Computed values

- Ga2ZnMg3Au2Ca2 (C2, No. 5): PET-MAD-S 1.6 (machine-learned potential) Debye temperature from elastic wave velocities 272.9 K
- MgNiSi (Pnma), (010) surface, 11.9 Å film: PET-OMat-S (machine-learned potential) surface formation energy 1.3 J/m2
- SnSrTeO6 (P312, No. 149), (11-20) surface, 5.3 Å film: SCAN+rVV10 CBM depth below vacuum 4.0 eV
- PbNiF6 (R-3, No. 148), (10-10) surface, 4.5 Å film: HISS largest atomic spin magnetic moment 1.799 μ_B